Calculated properties

With one-shot HSE06 on r2SCAN+rVV10 orbitals and geometries, we obtain for an isolated slab with 6 metal-atom layers built from bulk P21/c Hf0.5Zr0.5O2 in the (001) orientation (alternating Hf/Zr layers, coverage of 1 HCl per 27 Å² surface cell on each side) (remark: not checked against measurements; sensitive to the arrangement of H; the k-mesh can miss a band edge) an electron affinity E_ea of the termination with the higher vacuum energy, using the bulk conduction band edge of 3.36 eV and an electron affinity from the bulk CBM at the surface with the lower vacuum level of 2.68 eV.
With one-shot HSE06 on r2SCAN+rVV10 orbitals and geometries, we obtain for a freestanding HfO2 membrane with (010) faces and 12 cation layers, derived from the polar oIII polymorph (Pca2_1) (without surface passivation, polar axis along [001]) (remark: not checked against measurements; the k-mesh can miss a band edge) an electron affinity (EA) based on the bulk conduction band edge, averaged over the top and bottom surfaces of 2.23 eV.